DFT results

Within rev-vdW-DF2, TiCp(NMe2)3 adsorbed on bare C54-TiSi2(001) (intact molecule, surface coverage 0.64 nm^-2) (remark: partly dissociated, with a bond stretched by over 18%; the thin slab distorts; the surface is metastable, as it has a lower form; at best metastable, as a reacted form is lower in r2SCAN+rVV10; a bond of the surface opens) is found to have a shortest N-Ti bond length between adsorbate and surface of 2.24 angstrom.

Within rev-vdW-DF2, CH3NH2/Ti5Si3(0001) with mixed Si/Ti termination (remark: the program warned about an electronic state) is found to have a minimum adsorbate–surface N–Ti distance of 2.24 angstrom, a C-H bond length of the adsorbed species of 1.10 angstrom, a C-N bond length of the adsorbed species of 1.48 angstrom and a N-H bond length of the adsorbed species of 1.03 angstrom.